Computed values

At the r2SCAN level, the (010) orthorhombic BaLaAu3 surface (Cmcm) shows a work function of 3.82 eV.
According to r2SCAN, the (210) cubic ZrIr2Zn surface (Fm-3m) has a work function of 4.01 eV.
At the PBEsol level, the (110) cubic LuRh2Pb surface (Fm-3m) shows a work function of 3.91 eV.
At the r2SCAN level, the (001) surface of Y2PdGe6 (C2/m) shows a work function of 5.09 eV.
At the r2SCAN level, the (11-22) trigonal WAlGe surface (P3212) shows a work function of 4.59 eV.
According to r2SCAN, the (20-1) monoclinic Nb6Si2O11 surface (C2/m) has a work function of 3.53 eV.
According to r2SCAN, the (010) orthorhombic TiBeSi surface (Pnma) has a work function of 4.44 eV.
At the r2SCAN level, the (115) tetragonal Ti7Al13 surface (P4/mmm) shows a work function of 4.44 eV.
At the r2SCAN level, the (311) surface of SrIr2 (Fd-3m) shows a work function of 3.31 eV.
According to r2SCAN+rVV10, the (110) surface of NiAuGa (P4mm) (no spin) has a work function of 4.89 eV.
According to r2SCAN, the (100) orthorhombic FeSn3 surface (Cmce) has a work function of 4.33 eV.
According to r2SCAN, the (111) tetragonal LuB2C2 surface (P4/mbm) has a work function of 3.75 eV.
According to r2SCAN+rVV10, the (110) tetragonal PtTl2 surface (I4/mcm) has a work function of 3.87 eV.
At the r2SCAN level, the (10-11) hexagonal MgAu2Ga surface (P63/mmc) shows a work function of 3.99 eV.
At the r2SCAN level, the (0001) surface of Hf4N (P-3m1) shows a work function of 4.45 eV.
According to r2SCAN, the (111) L12 Pt3Sn surface has a work function of 5.20 eV.
According to r2SCAN, the (22-3) monoclinic Zr5Al13Ge2 surface (C2/m) has a work function of 4.06 eV.
At the LDA level, the (211) surface of LaPd3S4 (Pm-3n) shows a work function of 5.02 eV.
According to r2SCAN+rVV10, the (110) cubic Li5IrPt4In6 surface (F-43m) has a work function of 3.80 eV.
At the r2SCAN level, the (100) tetragonal RaRh2P4 surface (I4/mmm) shows a work function of 3.77 eV.
At the r2SCAN+rVV10 level, the (010) surface of Cs3YRu4Si2P2 (Cmcm) (another cut) shows a work function of 2.26 eV.
At the r2SCAN level, the (001) surface of SrRu2Si2 (I4/mmm) shows a work function of 1.66 eV.
According to r2SCAN, the (071) surface of Ti3Mo2Tc2 (Cmcm) has a work function of 3.66 eV.
According to r2SCAN, the (010) orthorhombic Zr3Ti2Si3 surface (Pnma) has a work function of 4.04 eV.
At the r2SCAN level, the (102) orthorhombic SrIrZn surface (Cmcm) shows a work function of 2.55 eV.
According to r2SCAN, the (11-20) rhombohedral Fe5Co4Si surface (R-3m) has a work function of 4.85 eV.
According to RPBE, the (114) surface of ThPd5Cd2 (P4/mmm) has a work function of 4.05 eV.
At the r2SCAN+rVV10 level, the (001) monoclinic Cs3Cu8Sb4 surface (C2/m) shows a work function of 2.38 eV.
At the r2SCAN level, the (118) tetragonal V5Mn4Fe2 surface (I4/mmm) shows a work function of 3.79 eV.
According to r2SCAN, the (01-11) trigonal CsSc2SnTe2 surface (P-3m1) has a work function of 2.94 eV.
At the r2SCAN level, the (001) tetragonal Sr3Al10Si2 surface (I4/mmm) shows a work function of 2.46 eV.
At the r2SCAN level, the (10-10) hexagonal KZr2O2N surface (P63mc) shows a work function of 2.92 eV.